According to GGA-PBE, a (1 1 0) slab of orthorhombic Fe2CoAg in Pmmm (6.4 Å thick layer) has a work function φ of 4.69 eV. According to revPBE, a (1 0 0) slab of monoclinic WMoSi4 in C2/m (15.6 Å thick layer) has a DOS near EF (about ±0.2 eV) of 0.280 states/eV per atom. According to GGA-PBE, BeTe in F-43m has a calculated min. direct gap of 3.618 eV. In experiments on it, the smallest direct gap is 4.1 eV (298 K). At the GGA-PBE level, a substitutional aluminum impurity at the gallium site (Al_{Ga}) (site 3 of 3) in trigonal InGa3As2Sb2 in P3m1 (+1.6% biaxial strain in the (0001) plane, 1/12 doping) shows a lattice parameter a of 4.360 angstrom, a c-axis lattice parameter of 14.14 angstrom, a ⟨dNN⟩ (dopant site, 4-fold coordination) of 2.627 angstrom and a per-atom volume change ΔV/V0 of -0.049 %.